{"formula": "Zr8Pt", "sg": "I4/mmm", "xc": "PBEsol", "average volume per atom [Å3/atom]": 20.9}